Computed values

crystal; space group; case; functional; remark; surface formation energy [J m⁻²]
Co2PdNi2; R-3m; (10-11) surface plane, 4.4 Å film; r²SCAN; -; 2.2
Mo8Cr; I4/mmm; (1 0 0) surface plane, 9.3 Å film; HSEsol; doubtful: it includes the strain energy of another functional's geometry; 3.7
BaSr2Ag6; P6/mmm; (10-10) surface plane, 14.2 Å film; HSE; doubtful: it includes the strain energy of another functional's geometry; 0.6
ordered In0.6Al0.4P; Cm; (0 1 0) surface plane, 8.1 Å film; HSE; -; 0.8
Ag9Cu; Pmmm; (1 1 0) surface plane, 4.6 Å film; GGA-PBEsol; -; 1.0
PdTl2F6; P-3m1; (10-11) surface plane, 10.4 Å film; r²SCAN; -; 0.2
RhCu2Al3; P4/mmm; (1 1 0) surface plane, 10.7 Å film; HSE; doubtful: it includes the strain energy of another functional's geometry; 1.2
Hf2N (dihafnium nitride); Pnnm; (0 0 1) surface plane, 6.4 Å film; GGA-PBEsol; -; 2.6